BaCu2GeS4 (P3121), interstitial H, in the growth that favours it most by r2SCAN with HSE06 band edges (remark: further charges may be stable) → formation energy at the VBM for charge state +1 0.76 eV, formation energy at the VBM for charge state 0 1.85 eV, formation energy at the VBM for charge state -1 2.89 eV
Te3SeO8 (P-1), (001) surface, ending in O over Se, from the bulk band edges by r2SCAN+rVV10 → E_vac − E_CBM 3.09 eV
orthorhombic N1 Ta3 Zn1 (010) (Cmcm), terminated by Zn over 2 Ta by r2SCAN → isotropic surface stress f (tensile positive) 3.7 N/m
monoclinic As1 Bi2 S2 (C2/m), point defect Br_{S}, site 4i at 0.47 0 0.76, in the growth that favours it most by r2SCAN+rVV10 with HSE06 band edges → defect formation energy at mid-gap 0.27 eV
tetragonal Ta1 W7 (101) (P4/mmm), terminated by TaW over 2 W by r2SCAN → work function φ 3.94 eV
rock-salt yttrium monoselenide, Se vacancy hopping, path: the easiest by r2SCAN on a learned potential's paths → E_mig 1.59 eV
tetragonal Ga5 Mg2 (100) (I4/mmm), terminated by MgGa over MgGa by r2SCAN → work function φ 3.84 eV
tetragonal Cu2 In1 Tb2 (110) (P4/mbm), terminated by half a layer of Tb over 2 In and, on the other side, terminated by half a layer of Tb over Cu by r2SCAN → mean specific surface energy 1.37 J/m², average tensile surface stress (τ11 + τ22)/2 0.8 N/m